DFT results

Crystal; Symmetry; System; Theory; Ionization energy [eV]
SnGeBi4Te8; No. 10; freestanding sheet, 1 layer; DFT-HSE06; 5.18
sodium azide; No. 166; (10-10) face, 10.5 Å film; HSE03; 4.73